Calculated properties

Task: estimate the SevenNet-l3i5 (machine-learned potential) result for the (001) facet of pyrite-type copper disulfide (d<sub>slab</sub> = 11.6 Å).
Answer: surface energy 0.14 J m⁻²

Q: What does GGA-PBE give for the (111) facet of Pt<sub>3</sub>Au [#221] (d<sub>slab</sub> = 4.6 Å)?
A: The surface energy is 1.28 J m⁻².

Q: What does GGA-PBEsol give for the (110) surface of Pb2MgSeTe2 [I4mm] (6.3 Å film) (remark: doubtful: it includes the strain energy of another functional's geometry)?
A: The surface energy is 0.25 J m⁻².

Q: What does WC give for the (10-10) facet of wurtzite boron phosphide (d<sub>slab</sub> = 8.3 Å) (remark: doubtful: it includes the strain energy of another functional's geometry)?
A: The surface energy is 1.73 J m⁻².

Q: What does GGA-PBEsol give for the (001) surface of B20 MnSi [P213] (4.5 Å film) (remark: doubtful: it includes the strain energy of another functional's geometry)?
A: The surface energy is 2.38 J m⁻².

Task: estimate the GGA-PBEsol result for the (100) facet of Hf<sub>2</sub>Al<sub>3</sub> [#43] (d<sub>slab</sub> = 9.5 Å).
Answer: surface energy 1.97 J m⁻²

Task: estimate the GGA-PBEsol result for the (010) facet of ScVSi<sub>2</sub> [#26] (d<sub>slab</sub> = 15.1 Å).
Answer: surface energy 1.99 J m⁻²

Task: estimate the GGA-PBEsol result for the (11-20) surface of InGaZnO4 [R3m] (6.6 Å film).
Answer: surface energy 1.09 J m⁻²